When the (101) surface of Ni4CuAl5 (P4/mmm) (8.5 Å film) is calculated with DFT (PBEsol), the work function is 4.49 eV.

We ran DFT-LDA on the (100) surface of WPt2Ni (I4/mmm) (9.5 Å film) and found that its work function is 5.30 eV.

We ran r²SCAN+SOC on Y4Rh2Au (10-11) (R-3m) (4.1 Å film) and found that its work function is 2.36 eV.

When MoRu2 (0001) (P6_3/mmc) (13.0 Å film) is calculated with r2SCAN meta-GGA, the work function is 4.57 eV.

When the (100) surface of Ba3Al2GeSi (Imm2) (10.7 Å film) is calculated with DFT (PBEsol), the work function is 2.99 eV.

We ran HSE06 hybrid DFT on Ta2Ge (101) (I4/mcm) (10.0 Å film) and found that its work function is 4.01 eV.

When NaSr3Sb2H (100) (Immm) (11.8 Å film) is calculated with DFT-LDA, the work function is 2.54 eV.

When ordered NbAs0.5P0.5 (010) (Imm2) (10.2 Å film) is calculated with r2SCAN meta-GGA, the work function is 4.68 eV.